Calculated properties

formula & symmetry & method & result \\
\hline
monoclinic MnAgK$_{2}$Br$_{6}$ & P2$_{1}$/c & HSE06 & calculated bandgap E$_g$ for a single spin orientation 4.37 eV \\
HfVBr$_6$ (hafnium vanadium bromide) & P-31m, trigonal & HSE06 & calculated E$_g$ 2.85 eV \\